Calculated properties

A Zn atom (bonded to 5 O; 2.36 Å from the defect) at an O vacancy holding one H (charge +1; as H on metal; the missing O was bonded to 1 In, 1 Ga and 1 Zn; nearest metals In at 1.7 Å, Ga at 2.1 Å, Zn at 2.2 Å, Zn at 2.8 Å and Ga at 3.0 Å) in InGaZnO4 (amorphous, quench rate = 3 K/ps) was studied in r2SCAN (remark: such values missed their lab check; a learned potential made the glass), where its C_Q(⁶⁷Zn) equals -15.4 MHz and its electric-field-gradient (EFG) asymmetry η equals 0.76.

Within harmonic transition-state theory on r2SCAN+rVV10//rev-vdW-DF2, the reaction Ru(tmm)(CO)3* → Ru(CO)3* + tmm* on Ru(0001) precovered with 10.1 O per nm² (1.59 nm² cell, tmm: trimethylenemethane) (remark: the same calculation in rev-vdW-DF2 missed its lab check on clean surfaces' barriers; the barrier may be far too high, as the path may not begin at the reactant's lowest pose; DFT didn't follow the whole path; may be too fast, as any rise to the separated fragments isn't counted) is found to have a base-10 logarithm of the forward reaction rate constant in s⁻¹ at 200 °C of -7.0, a base-10 logarithm of the forward reaction rate constant in s⁻¹ at 300 °C of -3.3, a base-10 logarithm of the forward reaction rate constant in s⁻¹ at 400 °C of -0.8 and a log10(s_r) at 300 °C, with s_r the reactive sticking coefficient without blocking by the layer of -5.0.

Within r2SCAN+rVV10, one N2 molecule in a-SiO2 (at one cell's bottleneck, in a ring of 7 Si and 7 O atoms, centred 2.23 Å from the nearest atom of the undisturbed glass, closest contact N to O 2.54 Å, at the transition state) (remark: a learned potential made the glass) is found to have a maximum guest harmonic frequency in the frozen-host approximation of 2490 cm⁻¹, a 2nd highest harmonic vibrational wavenumber of the guest in the rigid glass of 270 cm⁻¹, a 3rd largest harmonic wavenumber of the guest species with the host immobilized of 240 cm⁻¹, a 4th highest harmonic eigenfrequency of the guest with the glass immobilised of 200 cm⁻¹ and a 5th highest harmonic eigenfrequency of the guest with the glass immobilised of 180 cm⁻¹.

Within rev-vdW-DF2, AlH(CH3)* on Al/Ni-terminated NiAl(110) precovered with 12.8 Al*/nm² (0.94 nm² cell) (remark: an adsorbed state may be short-lived) is found to have a shortest aluminum-aluminum bond from adsorbate to surface of 2.57 Å, a shortest H–Al bond length between adsorbate and surface of 1.73 Å, an internal Al-C bond length of the adsorbate of 1.96 Å, an internal C-H bond length of the adsorbate of 1.10 Å and an internal Al-H bond length of the adsorbate of 1.81 Å.

Within HSE06 on r2SCAN+rVV10 geometries, Sc-doped wurtzite GaN with Sc on 16.7% of cation sites ((0001) film at +1% biaxial strain, one quasi-random Ga40Sc8N48 cell, lowest unconstrained path found for polarization reversal in 48 formula units) is found to have a computed bandgap energy (at the transition state) of 3.2 eV.

dissociative electron attachment to gas-phase AlCl3 yielding Cl⁻ and AlCl2 was studied in B2GP-PLYP-D3(BJ)//ωB97X-D3(BJ) (remark: not checked against measurements), where its minimum energy thermochemically required for the reaction at 0 K equals 1.37 eV.

Within r2SCAN, interfacial C at coincident Cu(111)/w-AlN(0001) (Al-terminated) (one solute atom per 0.72 nm², matched at 13:9 surface cells, rotated by 13.9°, AlN strained by -2.2% and -2.2%) (remark: this method missed its lab check; an idealized interface, with no sites tried inside the AlN; the conductor would break within itself first; includes a transfer of charge that parted faces wouldn't have) is found to have a change in Griffith work of interfacial separation per solute atom (Rice-Wang, negative if embrittling), solute on the AlN fracture surface of -1.01 eV and a change in work of separation per unit area, solute on the AlN fracture surface of -0.22 J/m^2.

Within CCSD(T)//ωB97X-D3(BJ), the gas-phase ligand exchange SiBr4 + Si2H6 → SiHBr3 + SiH3SiH2Br (remark: not checked against measurements; its basis overbinds saddles with such heavy atoms, so the barrier is probably too low) is found to have an enthalpic barrier at 298 K from infinitely separated reactants along the singlet reaction path of 177.6 kJ mol⁻¹.